DFT results

At the PBEsol level, a neutral C self-interstitial in Y6CSe5 in C2/m, No. 12 (36-atom cell, from the pure elements) shows an E_f of -0.24 eV.
According to HSE06, a neutral P-on-Ge antisite defect in Ca2GeP2 in Cmc21, No. 36 (30-atom cell, from the pure elements) (remark: doubtful: it includes the strain energy of another functional's geometry) has an E_f of 0.72 eV.
According to r2SCAN, a neutral Li-on-Mg antisite defect in Li2MgZnN2 in R3m, No. 160 (24-atom cell, from the pure elements) has an E_f of 1.70 eV.
At the SevenNet-l3i5 (machine-learned potential) level, a neutral Ni-on-Ge antisite defect (next to 3 Co and 7 Ni) in CoNiGe in Pmc21, No. 26 (24-atom cell, from the pure elements) shows an E_f of 1.23 eV.
At the PBEsol level, a neutral Pt-on-Y antisite defect in YPtAuIn in F-43m, No. 216 (32-atom cell, from the pure elements) shows an E_f of 2.73 eV.
According to PET-OMAD-S (machine-learned potential), a neutral In-on-Al antisite defect (site 3 of 6) in InAl6P4As3 in R3m, No. 160 (42-atom cell, from the pure elements) has an E_f of 0.60 eV.
At the rMS-RPBEl level, a neutral Mo-on-Hf antisite defect in Hf2Mo4CN5 in C2, No. 5 (36-atom cell, from the pure elements) (remark: doubtful: it includes the strain energy of another functional's geometry) shows an E_f of 1.79 eV.
At the r2SCAN level, a neutral Zn-on-Mg antisite defect (next to 8 Mg and 2 Zn) in BaMg11Zn in P-1, No. 2 (26-atom cell, from the pure elements) shows an E_f of -0.11 eV.
At the SevenNet-l3i5+D3(BJ) (machine-learned potential) level, the neutral Nb vacancy in Li3Ba2NbN4 in C2/c, No. 15 (60-atom cell, from the pure elements) (remark: doubtful: a label or description may not fit the structure that was computed) shows an E_f of 9.13 eV.
At the r2SCAN level, a neutral Ge-on-Mo antisite in WMoGeSi3 in P4/mmm (48-atom cell, from the pure elements) shows an E_f of 5.90 eV.
According to PET-OMat-S (machine-learned potential), the neutral Sn vacancy in Pb2SnBr6 in R-3m, No. 166 (36-atom cell, from the pure elements) (remark: doubtful: it includes the strain energy of another functional's geometry) has an E_f of 1.84 eV.
At the LDA level, the neutral Ti vacancy in ScTiSnN in P63mc, No. 186 (32-atom cell, from the pure elements) (remark: doubtful: it includes the strain energy of another functional's geometry) shows an E_f of 2.90 eV.